Within r2SCAN+rVV10//rev-vdW-DF2, the Ru(0001) surface step HCOOH(a) → CHOH(a) + O(a) (1.9 MeCp/nm² preadsorbed) (slab cell with a surface area of 1.59 nm²) (remark: the same calculation in rev-vdW-DF2 missed its lab check on clean surfaces' barriers; an adsorbed state may be short-lived) is found to have a reverse activation barrier from the separately adsorbed products of 1.39 eV. the reaction Si3H8* → SiH3SiH2* + SiH3* on Co/Si-terminated CoSi(100) precovered with 1.9 (Cp) per nm² (slab cell with a surface area of 1.56 nm²) was studied in RPBE//rev-vdW-DF2, where its reverse activation barrier from the separately adsorbed products equals 1.23 eV and its energy of the transition state relative to the gas-phase reactant equals -1.01 eV. the SiH4* + Cl* → SiH3* + HCl* reaction on Ni/Si-terminated NiSi(111) predosed to 6.9 Cl per nm² (slab cell with a surface area of 1.16 nm²) was studied in RPBE//rev-vdW-DF2 (remark: the surface itself rearranges; DFT didn't follow the whole path), where its reverse activation barrier from the separately adsorbed products equals 1.53 eV. Within RPBE//rev-vdW-DF2, the reaction HCOOH* → HCOO* + H* on Mo(321) precovered with 3.0 (CH3)3CN per nm² (1.67 nm² cell) (remark: the layer rearranges into a higher form than its reference, and a lower one may exist; the layer has a lower arrangement that the search missed; counts from the reactant's rearranged layer; the search may have missed a lower arrangement of the layer) is found to have a reverse activation barrier from the separately adsorbed products of 2.65 eV.